silicon dangling bond backed by one germanium, one oxygen and one silicon atom near the interface of HfO2/SiO2 on Si0.75Ge0.25(001) strained to the silicon lattice (0.6 Å into the Si0.75Ge0.25 from interface 1, the upper (001) face of Si0.75Ge0.25 against SiO2, total charge 0, reaction: Si-H + H2O → Si-OH + H2) was studied in HSE06 (remark: one path at one site in one model; the molecule starts bonded to another atom; not checked against measurements), where its forward energy barrier equals 3.39 eV.
Within LDA on r2SCAN+rVV10 geometries, a short-circuited TaN(111)/GaN(0001)/TaN(111) capacitor with a wurtzite film and Ta-terminated electrodes (8 cation planes across the film, misfit taken up by straining the rock-salt TaN, single-domain configuration) (remark: the same calculation in HSE06 missed its lab check; an interface reacted; a band edge is near the Fermi level in r2SCAN+rVV10, so carriers may spill into the film; in GaN, electron barriers came out too high and hole barriers too low) is found to have an electron Schottky barrier height with polarization pointing away from the interface of 0.40 eV, a Φn (P pointing toward the interface) of -0.08 eV, a Schottky barrier for holes ΦBp (P away from the contact) of 1.59 eV and a φBp at the interface where P points from the film into the electrode of 2.07 eV.
Within harmonic transition-state theory on r2SCAN+rVV10//rev-vdW-DF2, cyclo[C(CH2CH3)(O)CHCCHCHCH]_ad → CH3CH2C(O)CHCCHCHCH_ad on the (0001) surface of Ru (remark: the same calculation in rev-vdW-DF2 missed its lab check on barriers) is found to have a log10 of the forward rate coefficient in s⁻¹ at 200 °C of 4.8, a log10 of the forward rate coefficient in s⁻¹ at 300 °C of 6.3, a log10 of the forward rate coefficient in s⁻¹ at 400 °C of 7.3 and a log10 of the reverse rate constant in s⁻¹ at 300 °C of -2.4.
Within r2SCAN+rVV10, P21/c-phase Hf0.5Zr0.5O2 with 6.25% of cation sites Y, 3.12% of cation sites Ge and 1.56% of O sites vacant to compensate charge (cell and ions relaxed to zero stress, single Zr15Hf14Y2GeO63 SQS cell) (remark: not checked against measurements) is found to have an energy relative to the polar orthorhombic Pca2_1 phase of -25.5 meV per formula unit.
A Si-on-N substitution in BN in F-43m (1 × 10^20 defects per cm^3, each with charge +2 and 3 unpaired electrons, no phonon scattering by free carriers) was studied in PBEsol (partly with r2SCAN force constants) + T-matrix and Boltzmann transport (remark: the same calculation in r2SCAN missed its lab check on dopants that give free carriers; the defect's scattering is probably a little low; leaves out scattering by the defect's spin or reorientation; from a small supercell, whose images affect the defect strongly), where its mean defect-induced phonon scattering rate at 3 THz equals 0.16 ns⁻¹, its mean defect-induced phonon scattering rate at 4 THz equals 0.53 ns⁻¹, its mean defect-induced phonon scattering rate at 6 THz equals 3.8 ns⁻¹, its mean defect-induced phonon scattering rate at 8 THz equals 39 ns⁻¹, its mean defect-induced phonon scattering rate at 12 THz equals 100 ns⁻¹ and its mean defect-induced phonon scattering rate at 16 THz equals 140 ns⁻¹.
Within binary-encounter-Bethe (BEB) theory on Hartree-Fock orbitals with an ωB97M-V threshold, gaseous Ta(NtBu)(NEtMe) (name: (tert-butylimido)(ethylmethylamido)tantalum) (remark: not checked against measurements; Hartree-Fock's electronic state may differ from DFT's) is found to have a total electron impact ionisation cross-section at 50 eV of 26.5 Å², a total electron impact ionisation cross-section at 70 eV of 27.9 Å², a total electron impact ionisation cross-section at 100 eV of 27.0 Å², a total electron impact ionisation cross-section at 200 eV of 21.4 Å², a total electron impact ionisation cross-section at 500 eV of 12.5 Å² and a total electron impact ionisation cross-section at 1000 eV of 7.57 Å².
A Se-on-O substitution in GaInO4Zn in R3m (Wyckoff site 3a, neighbours Ga: 1, Zn: 3, mean distance 1.98 Å, optimal growth conditions for this dopant, elemental-referenced chemical potentials 0 eV (Se) and -1.58 eV (O)) was studied in r2SCAN with HSE06 band edges (remark: a lower state may be missing; an unsure finite-size correction; not checked against measurements), where its defect formation energy at the valence band maximum (q = +5) equals -2.47 eV, its defect formation energy at the valence band maximum (q = +4) equals -1.96 eV and its defect formation energy at the valence band maximum (q = +3) equals -0.79 eV.
the gas-phase dissociation RhMe(CO)3 → RhMe(CO)2 + CO was studied in B2GP-PLYP-D3(BJ)//ωB97X-D3(BJ) (remark: not checked against measurements), where its D_0 equals 1.57 eV.
Within rev-vdW-DF2, AlH3(N(CH3)3) adsorbed on Al/Ni-terminated NiAl(110) precovered with 22.4 Ni per nm² (lateral cell area: 0.94 nm²) (remark: a bond is so stretched that an adsorbate may be little more than its pieces; an adsorbed state may be short-lived; it may split as it lands) is found to have a Bader charge on the adsorbate (net) of 0.78 e, a ΔΦ (after minus before adsorption) of -2.04 eV and a highest harmonic vibrational frequency of the adsorbate of 3040 cm-1.
Within r2SCAN (VASP), Ge-site V at the (111) ISF in Ge in Fd-3m (defect charge of +1) (remark: not checked against measurements; the charge may not stay on the guest) is found to have a ΔE_seg (site adjacent to the fault plane, nearest position, negative = segregation favored) of -0.036 eV and a ΔE_seg (most favorable site near the fault, negative = segregation favored) of -0.037 eV.
Within LAK on r2SCAN geometries, an O atom (bonded to 1 Ga and 3 Zn; to 1 In, 1 Ga and 2 Zn without the defect; 3.53 Å from the defect) at interstitial H (charge +1; as a hydroxyl; nearest metals Zn at 2.3 Å, Zn at 2.4 Å, Zn at 2.4 Å, Zn at 2.6 Å and Zn at 2.7 Å) in amorphous indium gallium zinc oxide with an atomic ratio of In:Ga:Zn = 1:1:4 (remark: such values missed their lab check; a learned potential made the glass; includes a lasting rearrangement of the glass) is found to have a ¹⁷O NMR quadrupolar coupling parameter C_Q of 2.94 MHz.
the fcc Cu(111) / fcc Rh(111) junction (the lowest in energy of 3 small samples, listed from the bottom up, matched at 13:12 surface cells, strained by up to 1.1%, each crystal's close-packed rows turned from the last one's by 16°, with about 50% of the atoms exchanged at random between the two interfacial planes) was studied in PBEsol + Landauer transport (remark: the same calculation in r2SCAN missed its lab check on sharp joins of pure metals; the mixing is imposed, and needn't be stable), where its specific resistance equals 0.700 fΩ m², its mean reflection coefficient for electrons arriving from the bottom Cu layer equals 34.5 %, its R̄ (incident from top Rh) equals 67.4 % and its Landauer conductance divided by cross-sectional area equals 0.7279 ×10¹⁵ S/m².
A F-on-O substitution in rutile O2Sn in P4_2/mnm (q = +1, without phonon-carrier scattering, orientational average) was studied in HSE06 (partly with r2SCAN force constants) + T-matrix and Boltzmann transport (remark: the same calculation in r2SCAN missed its lab check on dopants that give free carriers; the defect's scattering is probably a little low), where its lattice thermal conductivity κL (300 K, 1e17 defects/cm³) equals 47.7 W/(m·K), its κph (T = 300 K, n_def = 1 × 10¹⁸ cm⁻³) equals 47.7 W/(m·K), its lattice heat conductivity for 1 × 10¹⁹ defects per cubic centimeter at room temperature equals 47.2 W/(m·K), its 300 K lattice thermal conductivity at a defect density of 1E20 cm-3 equals 43.5 W/(m·K) and its κph (T = 300 K, n_def = 1 × 10²¹ cm⁻³) equals 28.5 W/(m·K).
A full inhibitor layer of 1-hexyne (bound by BuCCH + H* → C6H11*) on a-Al2O3 with an OH site density of 7.2 sites/nm² (1.11 nm² supercell, coverage of 3.6 molecules/nm²) was studied in HSE06-D3(BJ)//r2SCAN+rVV10 (remark: r2SCAN+rVV10 missed its lab check on layers' densities and losses; one patch of a glass that a learned potential made; sensitive to the site; the slab has a lower form; this layer may not form), where its layer-averaged reaction energy per molecule equals -2.03 eV and its reaction energy of putting back the most weakly held molecule equals -1.86 eV.
An In atom (bonded to 5 O; 3.00 Å from the defect) at an O vacancy (charge +2; the missing O was bonded to 2 In and 1 Ga; nearest metals In at 2.4 Å, Ga at 2.6 Å, Ga at 2.8 Å, In at 3.0 Å and Ga at 3.2 Å) in amorphous indium gallium zinc oxide with an atomic ratio of In:Ga:Zn = 1:2:1 was studied in HSE06 on r2SCAN geometries (remark: such values missed their lab check, which had only other elements; a learned potential made the glass), where its indium-115 quadrupolar coupling C_Q equals -316 MHz.
Within LDA, a 0°-aligned heterobilayer with a WSe2 bottom layer, a MoSe2 top layer and the stacking sequence AbA BcB (registry given from bottom to top, anions as capital letters, strained to the same lattice parameter, out-of-plane external E-field D/ε0, upward taken as positive, nuclei clamped) (remark: not checked against measurements) is found to have a perpendicular electronic 2D polarizability α2D/ε_0 (slope of potential step vs. external field) of 11.24 Å.